WC gives Na4Ag4SeSTe2 (space group I4mm) (remark: doubtful: it includes the strain energy of another functional's geometry) an excess enthalpy over a mechanical mixture of P4mm Na₂Ag₂SeTe and P4mm Na₂Ag₂STe of 0.547 meV atom⁻¹.